[r2SCAN meta-GGA] TaNb2W4Al (P4/mmm): a = 4.572 Å, length of lattice vector c = 6.354 Å
[DFT (PBEsol)] vysotskite (palladium monosulfide), Se_S defect, 1-in-16 replacement: a = 6.423 Å, length of lattice vector c = 6.598 Å, ⟨d⟩ from the doped site to its 4 NNs = 2.413 Å, relative change in volume per atom = 0.961 %